First-principles data

compound; symmetry; functional; shear modulus [GPa]; modulus of elasticity in tension [GPa]; experiment
VO[BO2F(OH)]; P212121; r2SCAN+U+rVV10; 48; 115; -
Al8Mo11ReN24; Amm2; DFT (r2SCAN); 200; 488; -
Sm(SeO4)(OH); P-1, triclinic; r2SCAN+rVV10; 25; 67; -
SrCa2GeI2; C2; r2SCAN+rVV10; 16; 39; -
Cd(OH)Cl; P63mc; r2SCAN+rVV10; 19; 50; -
Ca3Gd9Al13Si7O44N4; C2, monoclinic; DFT (r2SCAN); 110; 274; -
manganese indium gallium sulfide (MnInGaS4); P3m1, trigonal; r2SCAN+U+rVV10; 21; 57; -
sodium bismuth oxide (Na3Bi2O6); P2/c, monoclinic; DFT (r2SCAN); 31; 81; -
titanium tin fluoride (TiSnF6); Fm-3m, cubic; DFT (r2SCAN); 15; 41; -
ordered WTe0.5Se1.5; R3m, rhombohedral; r2SCAN+rVV10; 33; 79; -
tungsten silicide (WSi2); C2/c, monoclinic; DFT (r2SCAN); 181; 432; WSi2 (I4/mmm): shear modulus 204 GPa, Young's modulus 467.9 GPa
CdGaAlSe4; I-4; r2SCAN+rVV10; 22; 55; -